Calculated properties

Calculations on conduction electrons in tetragonal AgBi₂CuO₂Se₂ [#115] with r2SCAN+SOC (remark: The undoped crystal's own electrons and holes change the coefficient by 10 μV/K or more up to 10¹⁸ per cm³ at 600 K and up to 10¹⁹ at 900 K, and the second set's often at heavier doping and lower temperature too. Those values hang on the gap, and on giving electrons and holes the same relaxation time. r2SCAN usually makes a gap too narrow. HSE06 gives these bands a gap of 0.83 eV) yield a maximum power factor divided by relaxation time at 300 K of 3.3 ×10¹⁰ W/(m K² s), a maximum power factor divided by relaxation time at 600 K of 12 ×10¹⁰ W/(m K² s) and a maximum power factor divided by relaxation time at 900 K of 30 ×10¹⁰ W/(m K² s).
With HSE06+SOC, we obtain for conduction electrons in hexagonal AuAlS₂ [#194] a maximum power factor divided by relaxation time at 300 K of 6.9 ×10¹⁰ W/(m K² s), a maximum power factor divided by relaxation time at 600 K of 19 ×10¹⁰ W/(m K² s) and a maximum power factor divided by relaxation time at 900 K of 35 ×10¹⁰ W/(m K² s).
Calculations on conduction electrons in rhombohedral CuGaTeSe [#160] with r2SCAN+SOC (remark: The undoped crystal's own electrons and holes change the coefficient by 10 μV/K or more up to 10²¹ per cm³ at 300 K, up to 10²¹ at 600 K and up to 10²¹ at 900 K, and the second set's often at heavier doping and lower temperature too. Those values hang on the overlap, and on giving electrons and holes the same relaxation time. r2SCAN can close a real gap. HSE06 gives these bands no gap) yield a maximum power factor divided by relaxation time at 300 K of 19 ×10¹⁰ W/(m K² s), a maximum power factor divided by relaxation time at 600 K of 41 ×10¹⁰ W/(m K² s) and a maximum power factor divided by relaxation time at 900 K of 52 ×10¹⁰ W/(m K² s).
Calculations on holes in HoAsO4 [I41/amd] with r2SCAN+SOC yield a maximum power factor divided by relaxation time at 300 K of 28 ×10¹⁰ W/(m K² s), a maximum power factor divided by relaxation time at 600 K of 52 ×10¹⁰ W/(m K² s) and a maximum power factor divided by relaxation time at 900 K of 60 ×10¹⁰ W/(m K² s).
Calculations on electrons in Mg3TeO6 [R-3] with HSE06+SOC yield a maximum power factor divided by relaxation time at 300 K of 2.7 ×10¹⁰ W/(m K² s), a maximum power factor divided by relaxation time at 600 K of 7.4 ×10¹⁰ W/(m K² s) and a maximum power factor divided by relaxation time at 900 K of 13 ×10¹⁰ W/(m K² s).
Calculations on holes in ThNI [P4/nmm] with HSE06+SOC yield a max. power factor/τ (Seebeck magnitude ≥ 100 μV/K, T = 300 K) of 2.6 ×10¹⁰ W/(m K² s).
Calculations on conduction electrons in rhombohedral La₆MoO₁₂ [#148] with HSE06+SOC (remark: The electrons are so heavy that they may hop rather than move in bands, which the calculation assumes) yield a maximum power factor divided by relaxation time at 300 K of 3.4 ×10¹⁰ W/(m K² s), a maximum power factor divided by relaxation time at 600 K of 2.4 ×10¹⁰ W/(m K² s) and a maximum power factor divided by relaxation time at 900 K of 2.0 ×10¹⁰ W/(m K² s).
With HSE06+SOC, we obtain for conduction electrons in α-LiAlH₄ a max. power factor/τ (Seebeck magnitude ≥ 100 μV/K, T = 300 K) of 12 ×10¹⁰ W/(m K² s).